HSE06 hybrid DFT run on Al8CoPtNi2 [C2/m] (remark: doubtful: the cell and its end members may not have kept one structure) finished: formation energy referenced to the Cmmm phases of Al4PtNi and Al4CoNi = 21.78 meV atom⁻¹